DFT (PBEsol) predicts that wurtzite GaN co-doped with Zn (8.33% of cation sites) and Si (8.33% of cation sites) ((0001) film at -2% biaxial strain, one quasi-random Ga40Zn4Si4N48 cell) (remark: not checked against measurements) has a c-axis longitudinal speed of sound under open-circuit conditions of 8.28 km s⁻¹.

one-shot HSE06 on r2SCAN+rVV10 orbitals and geometries predicts that a free-standing (111) slab of polar orthorhombic (Pca21) HfO2 with 5 cation layers (polar axis c, with 4 H2O taken up on each face and 1 × (H⁺ taken off on the positive face and H⁺ added on the negative face) per 45 Å² cell) (remark: not checked against measurements; the lowest empty level may be a vacuum state; some molecules are loosely bound and turn easily; sensitive to the arrangement of H; the k-mesh can miss a band edge) has an E_vac − E_CBM at the positive polar face of 1.55 eV, an electron affinity (negative polarization face) of 0.55 eV and a theoretical Eg (counting any surface states) of 5.4 eV.